* polar Pca2₁ phase of HfO2 with 6.25 cat.% Ba and 12.5 cat.% Ta, zero pressure, single Hf26Ta4Ba2O64 SQS realization, uniform (no nucleation or domain walls) switching through the tetragonal phase: r2SCAN+rVV10 (remark: the tetragonal structure is no minimum here, so the path may pass by others) anion switching displacement relative to the cations (mean) 0.590 angstrom, effective charge of an anion over its travel -1.91 e
* 4H-carborundum, pair made of a N interstitial and a N interstitial, most favourable atomic arrangement for each defect charge: DFT-r2SCAN (remark: not checked against measurements) algebraically smallest eigenvalue of Pij, the elastic dipole tensor, in the 0 charge state (positive if the crystal expands) 9.8 eV, intermediate principal elastic dipole component, charge 0 (sign convention: positive = expansive) 17.5 eV, largest principal value of the elastic dipole tensor in charge state 0 (positive for lattice expansion) 52.5 eV
* rutile (titania), pair made of a F substitutional on O and a F substitutional on O, charge +1, spin 1/2, about C1 symmetry, nucleus: O with 3 Ti at 1.86 to 2.04 Å, 2.04 Å from the atom with the most spin: DD-PBE0 on HSE06 geometries (remark: this charge is never the stable one; the sign means little, as η is near 1) ¹⁷O quadrupole coupling constant -1.23 MHz
* beta-gallia in C2/m, #12, pair made of a C substitutional on O and an O vacancy defect, O sites with 3 Ga ligands, mean bond length 1.91 Å, and 4 Ga ligands, mean bond length 2.01 Å, net spin moment 0 μB when the charge is 0 and 1 μB when it is -1: DFT-r2SCAN (remark: one charge is never the lowest (negative U); this method missed its lab check) acceptor ionization energy (0/1−) 2.89 eV, acceptor level (0/1−) below Ec 0.13 eV
* Si0.5Ge0.5(100)-(2×1) with one H per dimer atom, after taking up 2.4 HCl per nm², reaction HCl(g) → HCl(surface, split or whole), 1.23 nm² supercell: r2SCAN+rVV10 (remark: this method missed its lab check on metals; a rebuilt layer, which a real surface needn't reach; one random arrangement of the alloy) avg. reaction energy, zero to current coverage -0.99 eV, mean reaction energy between 1.6 nm⁻² and this coverage -1.02 eV
* corundum (aluminium oxide), pair made of a Zr substitutional on Al and a H interstitial, charge +1, spin 1/2, about C1 symmetry, nucleus: Zr with 1 H at 1.93 Å and 6 O at 1.99 to 2.14 Å, part of the defect, 1.93 Å from the atom with the most spin: DFT-HSE06 (remark: this charge is never the stable one; the isotropic part lacks core polarization) ⁹¹Zr dipolar hyperfine term T (A∥ = a_iso + 2T) -20.4 MHz
* gallium(III) nitride (GaN) in P63mc, #186, interstitial nickel at an a-type threading edge dislocation (TED), Burgers vector 1/3⟨11-20⟩, line along [0001], glide plane (1-100), core structure: 5/7 ring, one defect per 10.4 Å of line: DFT-r2SCAN (remark: an electronic state is unsure) dNN(Ni), bulk, q = +1 1.84 angstrom, net charge on the nickel atom from Löwdin population analysis, for the bulk defect with total charge +1 0.88 e, Hirshfeld magnetic moment of Ni in the bulk in charge state +1 0.73 μ_B
* reaction Ni(iPr-amd)2* → Ni(iPr-amd)* + iPr-amd* on Al/Ni-terminated NiAl(110) precovered with 7.3 CH3 per nm², 1.64 nm² cell, iPr-amd: N,N'-diisopropylacetamidinate: r2SCAN+rVV10//rev-vdW-DF2 (remark: the same calculation in rev-vdW-DF2 missed its lab check on clean surfaces' barriers; the barrier may be too high, as the path starts above the reactants' lowest state; the clean surface was searched harder than the layer; only an estimate, as no saddle converged; it binds differently on the clean surface) ΔETS relative to the clean surface (gas-phase reference for both) 3.46 eV